DFT results

ZrSnS₄ (space group P2/m, no. 10)
functional: PET-OMat-S+D3(BJ) (machine-learned potential)
GH: 22.76 GPa
Hill Young's modulus EH: 57.35 GPa
Poisson's ratio (Voigt–Reuss–Hill average): 0.260

Hf4TiN5 (space group R-3m)
functional: PET-OMat-S (machine-learned potential)
GH: 143.8 GPa
Hill Young's modulus EH: 362.1 GPa
elastic tensor component C11: 428.1 GPa
elastic tensor component C12: 145.8 GPa
elastic tensor component C13: 173.1 GPa
elastic tensor component C33: 410.1 GPa

Ni3Ge2 (space group P-6m2)
functional: PET-OMat-S (machine-learned potential)
GH: 49.79 GPa
Hill Young's modulus EH: 135.2 GPa
elastic tensor component C11: 237.2 GPa
elastic tensor component C12: 151.0 GPa
elastic tensor component C13: 93.62 GPa
elastic tensor component C33: 275.0 GPa

ordered Hg₀.₅Zn₀.₅Se (space group P6₃mc, no. 186)
functional: Stillinger-Weber (force field)
GH: 22.50 GPa
Hill Young's modulus EH: 59.88 GPa
elastic tensor component C11: 100.4 GPa
elastic tensor component C12: 47.18 GPa
elastic tensor component C13: 38.56 GPa
elastic tensor component C33: 84.46 GPa